DFT results

Compound	Symmetry	Case	Theory	Remark	Result	expt.
tetragonal tungsten(VI) oxide	P4/ncc	-	GGA-PBEsol	doubtful	calculated Eg (direct) 1.067 eV	WO3 (P21/c): smallest direct gap 3.5 eV (direct optical gap, photoelectrochemical)
Rb4Cu3CoF12	Amm2	-	r²SCAN	-	highest spin moment of any atom 2.810 Bohr magnetons	-
perovskite cesium cadmium fluoride	-	-2% (001) biaxial strain	HSE06@PBE	-	calculated Eg (direct) 6.729 eV	-
fcc nickel	-	(001)-layered antiferromagnetic order	LDA	-	total magnetic moment per atom 0.00 μB/atom	Ni (fcc, Fm-3m): saturation moment per atom 0.61 μB (0 K)
HfTiN	Cmmm	uniaxially strained by -1.5% along [100]	optB88-vdW	-	DOS near EF (about ±0.2 eV) 0.461 states/eV per atom; strain energy Es 3.236 meV atom⁻¹; uniaxial stress (tension positive) -4.986 GPa	-
Cu2MnInF7	Imma	-	PBE+U	-	total magnetic moment per atom 0.00 μB/atom	-
Ga4AsSb2P	Pm	on the lattice of In4AsSb2P	r²SCAN	doubtful	DOS near EF (about ±0.2 eV) 0.047 states/eV per atom	-
LuNi5	P6/mmm	-	r²SCAN	-	DOS near EF (about ±0.2 eV) 0.727 states/eV per atom; spin polarization around the Fermi energy -50.42 %; highest spin moment of any atom 0.434 Bohr magnetons	-
SrAl2SnO6	R32	-	SCAN	-	calculated Eg (direct) 1.121 eV	-
Ga5Al3N8	Cm	Cm atomic arrangement with 58% mixed pairs	GGA-PBEsol	-	calculated density 5.099 g/cc; mean nearest-neighbor separation 1.908 Å; unit-cell parameter a 10.24 Å; cell length b 6.311 Å; lattice parameter c 7.482 Å; ∠(a, c) of the conventional cell 133.1 deg	-
tetragonal LiH2N	-	-1.5% (110) biaxial strain	r²SCAN	doubtful: two programs disagree under PBEsol	mh* (harmonic average over directions) 3.879 m₀	-
RuNiGeSi	P21	-0.5% uniaxial strain along [010]	GGA-PBE	-	strain energy Es 0.165 meV atom⁻¹; uniaxial stress (tension positive) -0.867 GPa	-
TaNb3Sb4	Pmm2	at 1.5 GPa	GGA-PBE	-	unit-cell parameter a 3.717 Å; cell length b 3.742 Å; lattice parameter c 12.18 Å; calculated density 9.280 g/cc; mean nearest-neighbor separation 2.795 Å; average distance from the Sb site to its 6 nearest neighbors 2.803 Å	-
Y6ZnGaC2	Fm-3m	-	GGA-PBEsol	-	calculated density 5.154 g/cc; mean nearest-neighbor separation 2.606 Å; unit-cell parameter a 9.628 Å; average distance from the Zn site to its 12 nearest neighbors 3.404 Å	-
YSn2TaO6	P4/mmm	at p = 12 GPa	RPBE	-	calculated energy band gap 1.49 eV	-
YScSi2O7	C2	+1.2% biaxial strain in the (001) plane	GGA-PBEsol	-	strain energy Es 2.389 meV atom⁻¹; mean in-plane stress σ∥ (positive = tensile) 2.596 GPa	-